We ran CCSD(T)//ωB97X-D3(BJ) on the gas-phase dissociation Au(PMe3) → Au + PMe3 (remark: not checked against measurements) and found that its 0 K bond dissociation energy is 1.39 eV.
We ran r²SCAN-D4//ωB97X-D3(BJ) on the gas-phase dissociation SnMe2(OMe) → SnMe(OMe) + CH3 (remark: not checked against measurements) and found that its 0 K bond dissociation energy is 1.19 eV.
When cleavage of the AsOCl2–Cl bond in gas-phase AsOCl3 is calculated with r²SCAN-D4//ωB97X-D3(BJ) (remark: not checked against measurements), the 0 K bond dissociation energy is 2.74 eV.
We ran ωB97M-V//ωB97X-D3(BJ) on cleavage of the TaCl3(OCH2CF3)–Cl bond in gas-phase TaCl4(OCH2CF3) (remark: not checked against measurements) and found that its 0 K bond dissociation energy is 3.77 eV.
When the gas-phase dissociation SbClBr → SbCl + Br is calculated with PBE0-D3(BJ)//ωB97X-D3(BJ) (remark: not checked against measurements), the 0 K bond dissociation energy is 2.75 eV.
When the gas-phase dissociation AlCl3(py) → AlCl3 + pyridine (py: pyridine) is calculated with r²SCAN-D4//ωB97X-D3(BJ) (remark: not checked against measurements), the 0 K bond dissociation energy is 1.77 eV.
We ran r²SCAN-D4//ωB97X-D3(BJ) on the gas-phase dissociation SnMe3(OPh) → SnMe3 + OPh (remark: not checked against measurements) and found that its 0 K bond dissociation energy is 2.75 eV.
When the gas-phase dissociation Al(tBu) → Al + tBu is calculated with CCSD(T)//ωB97X-D3(BJ) (remark: not checked against measurements), the 0 K bond dissociation energy is 2.50 eV.
When cleavage of the SnH3–NiPr2 bond in gas-phase SnH3(NiPr2) is calculated with B2GP-PLYP-D3(BJ)//ωB97X-D3(BJ) (remark: not checked against measurements), the 0 K bond dissociation energy is 2.57 eV.
When cleavage of the MoBr2–Cl bond in gas-phase MoClBr2 is calculated with CCSD(T)//ωB97X-D3(BJ) (remark: not checked against measurements), the 0 K bond dissociation energy is 3.90 eV.
We ran B2GP-PLYP-D3(BJ)//ωB97X-D3(BJ) on the gas-phase dissociation SeOCl2 → SeCl2 + O (remark: not checked against measurements) and found that its 0 K bond dissociation energy is 3.66 eV.
We ran r²SCAN-D4//ωB97X-D3(BJ) on cleavage of the Mo(CO)(N2)–CO bond in gas-phase Mo(CO)2(N2) (remark: not checked against measurements; a ground state's spin is unsure) and found that its 0 K bond dissociation energy is 2.50 eV.
We ran r²SCAN-D4//ωB97X-D3(BJ) on the gas-phase dissociation SiH2Br2 → SiHBr2 + H (remark: not checked against measurements) and found that its 0 K bond dissociation energy is 3.58 eV.
We ran ωB97M-V//ωB97X-D3(BJ) on the gas-phase dissociation BH(NMe3) → BH + NMe3 (remark: not checked against measurements; a ground state's spin is unsure) and found that its 0 K bond dissociation energy is 1.05 eV.
We ran r²SCAN-D4//ωB97X-D3(BJ) on cleavage of the TaCl4–NC4H8 bond in gas-phase TaCl4(NC4H8) (ligand: pyrrolidino) (remark: not checked against measurements) and found that its 0 K bond dissociation energy is 3.23 eV.
When cleavage of the MoClBr–O bond in gas-phase MoOClBr is calculated with r²SCAN-D4//ωB97X-D3(BJ) (remark: not checked against measurements), the 0 K bond dissociation energy is 6.76 eV.
We ran PBE0-D3(BJ)//ωB97X-D3(BJ) on the gas-phase dissociation Ni(CO)(PMe3) → Ni(PMe3) + CO (remark: not checked against measurements; a ground state's spin is unsure) and found that its 0 K bond dissociation energy is 2.31 eV.
We ran ωB97M-V//ωB97X-D3(BJ) on the gas-phase dissociation CoCl(OH) → CoCl + OH (remark: not checked against measurements; unsure, as CCSD(T) disagrees) and found that its 0 K bond dissociation energy is 4.04 eV.
When the gas-phase dissociation ZrCp(OH)2 → ZrCp(OH) + OH is calculated with r²SCAN-D4//ωB97X-D3(BJ) (remark: not checked against measurements), the 0 K bond dissociation energy is 5.32 eV.
When the gas-phase dissociation MnI(CO) → Mn(CO) + I is calculated with CCSD(T)//ωB97X-D3(BJ) (remark: not checked against measurements; spin-contaminated; a ligand is only loosely held, with no true bond), the 0 K bond dissociation energy is 2.55 eV.
We ran PBE0-D3(BJ)//ωB97X-D3(BJ) on cleavage of the MoBr(CO)4–Br bond in gas-phase MoBr2(CO)4 (remark: not checked against measurements) and found that its 0 K bond dissociation energy is 2.54 eV.
When the gas-phase dissociation SnMe3F → SnMe3 + F is calculated with ωB97M-V//ωB97X-D3(BJ) (remark: not checked against measurements), the 0 K bond dissociation energy is 5.34 eV.
When cleavage of the CF3CFC(O)CF(CF3)2–F bond in gas-phase C6F12O (parent molecule: perfluoro(2-methyl-3-pentanone)) is calculated with ωB97M-V//ωB97X-D3(BJ) (remark: not checked against measurements), the 0 K bond dissociation energy is 4.53 eV.
When the gas-phase dissociation BMe2(OiPr) → BMe2 + OiPr is calculated with r²SCAN-D4//ωB97X-D3(BJ) (remark: not checked against measurements), the 0 K bond dissociation energy is 5.54 eV.